DFT results

Within r2SCAN+U, triclinic CaTi4O8 (P-1, triclinic) is found to have a volumetric mass density of 3.45 g/cm³ and a signed distance to the hull of all other phases (positive above) of 76 meV atom⁻¹.
AlMoO3 (R-3) was studied in r2SCAN, where its volumetric mass density equals 5.83 g/cm³, its signed distance to the hull of all other phases (positive above) equals 54 meV atom⁻¹ and its cohesive energy (E_coh) equals 6.10 eV per atom.